* amorphous Al2O3 film surface with an areal OH density of 7.2/nm², reaction O-H* + MoCl5 → O-MoCl4* + HCl at a full inhibitor layer of butanoic acid (bound by nPrCOOH + OH* → C4H7O2* + H2O; 4.5 per nm²), less one molecule per cell,, slab cell with a surface area of 1.11 nm²: optB88-vdW//r2SCAN+rVV10 (remark: not checked against measurements; an unconfirmed saddle; one patch of a glass that a learned potential made; the reference layer relaxed to a lower form; the slab has a lower form) transition-state energy (relative to the separated reactants) 0.40 eV, activation barrier (from the adsorbed state) 1.96 eV, shift of the transition-state energy by the inhibitor (inhibited less uninhibited surface, each at its best site) 1.63 eV
* the gas-phase dissociative ionization e⁻ + RuCp(allyl)(CO) → RuCp(allyl)⁺ + CO + 2 e⁻: PBE0-D3(BJ)//ωB97X-D3(BJ) (remark: not checked against measurements) thermochemical threshold energy at 0 K 8.87 eV
* orthorhombic hafnium disilicide (HfSi2) [Cmcm], Hf vacancy (VHf): PBEsol + transition-state theory with r2SCAN vibrations (remark: the same calculation in r2SCAN missed its lab check on diffusion in compounds; a lower path may exist) log10 of the defect's own diffusion coefficient in cm²/s at 300 °C (along a) -48.5
* dissociation of gaseous CF2ClCF2Cl into two CF2Cl fragments, parent molecule: 1,2-dichlorotetrafluoroethane: CCSD(T)//ωB97X-D3(BJ) (remark: not checked against measurements) bond dissociation energy at 0 K 3.84 eV
* amorphous Si36N22C28H54 (SiCN:H, [H] = 39 at.%), reaction Si-N + NH3 → Si-NH2 + H-N of one molecule with one Si-N bond, one typical site, r(Si–N) = 1.77 Å, CN of attacked Si = 1 N + 3 C, CN of leaving N = 3 Si, θ(Si–N–Si) = 113°, 119° from the reacting bond: PBE0-D3(BJ) on r2SCAN+rVV10 geometries (remark: the glass is a bond-switching model) calculated gap of the cell at Γ (before the molecule comes) 5.49 eV, calculated gap of the cell at Γ (with the molecule beside it, before it reacts) 5.44 eV, calculated gap of the cell at Γ (at the transition state) 5.19 eV, calculated gap of the cell at Γ (in the product) 5.39 eV
* 4H-carborundum, W interstitial (W_i), using elemental reference phases for the atomic chemical potentials: r2SCAN with HSE06 band edges (remark: a lower state may be missing; not checked against measurements) formation energy with Fermi level in mid gap 9.75 eV, most stable charge with Fermi level in mid gap 1 e
* non-crystalline InGaZnO4 formed by cooling at 3 kelvin per picosecond, O atom (bonded to 2 In and 2 Zn; 2.88 Å from the defect) at interstitial H (charge -1; as H on metal; nearest metals In at 1.9 Å, Zn at 1.9 Å, Zn at 2.5 Å, In at 3.2 Å and In at 3.3 Å): LAK on r2SCAN geometries (remark: such values missed their lab check; a learned potential made the glass; usually not the lowest form at this charge; includes a lasting rearrangement of the glass) quadrupole coupling C_Q of ¹⁷O 3.32 MHz
* Si0.5Ge0.5(100)-(2×1), with one Cl on each dimer atom, reaction Cl* + SiHCl3 → H* + SiCl4, 1.22 nm² cell: ωB97M-V//r2SCAN+rVV10 with a CCSD(T) cluster correction (remark: not checked against measurements; one random arrangement of the alloy) reaction energy (from the separated reactants to the adsorbed products) -0.62 eV, reaction energy (from the separated reactants to the separated products) -0.24 eV, desorption energy of the gaseous product 0.38 eV